Simulation summary

Within MS0, PdAu2Zn2 (R-3m, no. 166) is found to have a density of electronic states g(E) within roughly 0.2 eV on either side of the Fermi level of 0.207 states/eV per atom.

Within hybrid DFT (HSE06), the (101) facet of Co2TlSe2 (I4/mmm, no. 139) (3.6 Å thick) is found to have a density of electronic states g(E) within roughly 0.2 eV on either side of the Fermi level of 0.182 states/eV per atom.

Hf2AsP (R-3m) was studied in hybrid DFT (HSE06), where its density of electronic states g(E) within roughly 0.2 eV on either side of the Fermi level equals 0.335 states/eV per atom and its mean carrier speed at the Fermi energy equals 6.769 10⁵ m/s.

Within MS1, a (010) surface slab of CrIrNi (~8 Å thick, indexed on the ordered crystal's axes) is found to have a density of electronic states g(E) within roughly 0.2 eV on either side of the Fermi level of 0.943 states/eV per atom.

Within hybrid DFT (HSE06), the (100) surface of TaNbPd (P4/nmm) (6.5 Å film) is found to have a density of electronic states g(E) within roughly 0.2 eV on either side of the Fermi level of 0.754 states/eV per atom.

The (100) surface of Mg2Rh2Al (P4/mbm) (9.4 Å film) was studied in DFT (r2SCAN), where its density of electronic states g(E) within roughly 0.2 eV on either side of the Fermi level equals 0.414 states/eV per atom.

PtCu2Al (C2/m, no. 12) was studied in hybrid DFT (HSE06), where its density of electronic states g(E) within roughly 0.2 eV on either side of the Fermi level equals 0.225 states/eV per atom and its mean carrier speed at the Fermi energy equals 10.75 10⁵ m/s.

A (10-10) surface slab of Zr6PdSe2 (~13 Å thick, indexed on the ordered crystal's axes) was studied in DFT (r2SCAN), where its density of electronic states g(E) within roughly 0.2 eV on either side of the Fermi level equals 0.905 states/eV per atom.

A (001) film of MgRhZn (about 14 Å thick (on the ordered crystal's own axes), with Cd for the outermost Mg) was studied in rev-vdW-DF2, where its density of electronic states g(E) within roughly 0.2 eV on either side of the Fermi level equals 0.457 states/eV per atom.

The (001) facet of Ca5Au2 (C2/c, no. 15) (3.8 Å thick) was studied in DFT (r2SCAN), where its density of electronic states g(E) within roughly 0.2 eV on either side of the Fermi level equals 0.455 states/eV per atom.

The (001) surface of Ti2Mo (I4/mmm) (18.9 Å film) was studied in TM, where its density of electronic states g(E) within roughly 0.2 eV on either side of the Fermi level equals 1.613 states/eV per atom.

Within HISS, Fe3Si4 (C2/m, no. 12) is found to have a density of electronic states g(E) within roughly 0.2 eV on either side of the Fermi level of 0.263 states/eV per atom, a spin polarisation of the electronic states near the Fermi level of -33.13 % and a largest local magnetic moment (spin contribution) of 2.569 μ_B.

Within optB88-vdW, Ir2AuSi2 (I4/mmm, no. 139) is found to have a density of electronic states g(E) within roughly 0.2 eV on either side of the Fermi level of 0.183 states/eV per atom.

The (100) surface of Au2InSn (Pmmn) (4.2 Å film) was studied in hybrid DFT (HSE06), where its density of electronic states g(E) within roughly 0.2 eV on either side of the Fermi level equals 0.399 states/eV per atom.

The (001) facet of Cr4AlTe8 (F-43m, no. 216) (5.5 Å thick) was studied in DFT (r2SCAN), where its density of electronic states g(E) within roughly 0.2 eV on either side of the Fermi level equals 0.390 states/eV per atom, its spin polarisation of the electronic states near the Fermi level equals 94.46 % and its largest local magnetic moment (spin contribution) equals 3.309 μ_B.

The (110) facet of V5CoPt4 (P4/mmm, no. 123) (5.6 Å thick) was studied in hybrid DFT (HSE06), where its density of electronic states g(E) within roughly 0.2 eV on either side of the Fermi level equals 0.762 states/eV per atom.

The (010) surface of TaRh2 (Cmmm) (6.0 Å film) was studied in hybrid DFT (HSE06), where its density of electronic states g(E) within roughly 0.2 eV on either side of the Fermi level equals 0.278 states/eV per atom.

Within DFT (r2SCAN), the (11-20) facet of HfTaB4 (P6/mmm, no. 191) (6.2 Å thick) is found to have a density of electronic states g(E) within roughly 0.2 eV on either side of the Fermi level of 0.267 states/eV per atom.

Within hybrid DFT (HSE06), the (101) facet of Zr4NiCu (P4/mcc, no. 124) (8.0 Å thick) is found to have a density of electronic states g(E) within roughly 0.2 eV on either side of the Fermi level of 0.908 states/eV per atom.

Within hybrid DFT (HSE06), In2GeSTe2 (I4mm, no. 107) is found to have a density of electronic states g(E) within roughly 0.2 eV on either side of the Fermi level of 0.406 states/eV per atom.

Within r²SCAN+D3(BJ)-ATM+SOC, the (110) facet of ZrTa2NbN4 (P4mm, no. 99) (8.8 Å thick) is found to have a density of electronic states g(E) within roughly 0.2 eV on either side of the Fermi level of 0.354 states/eV per atom.

The (10-10) facet of LaMn3Ge2 (P63/mmc, no. 194) (7.0 Å thick) was studied in DFT-PBEsol (remark: doubtful), where its density of electronic states g(E) within roughly 0.2 eV on either side of the Fermi level equals 0.715 states/eV per atom, its spin polarisation of the electronic states near the Fermi level equals -1.62 % and its largest local magnetic moment (spin contribution) equals 1.973 μ_B.

Within DFT (LDA), the (110) facet of RuIrO4 (I41md, no. 109) (8.9 Å thick) is found to have a density of electronic states g(E) within roughly 0.2 eV on either side of the Fermi level of 0.765 states/eV per atom.

The (110) surface of TiCo3Al2 (P4/mmm) (8.2 Å film) was studied in DFT (LDA), where its density of electronic states g(E) within roughly 0.2 eV on either side of the Fermi level equals 0.595 states/eV per atom and its largest local magnetic moment (spin contribution) equals 0.002 μ_B.